Computed values

Calculations on orthorhombic Co2Ga2La3 in #71 with r²SCAN yield an absolute value of eQV_zz/h at the gallium nucleus of 18.4 MHz and a max. NQR freq. (Ga) of 9.39 MHz.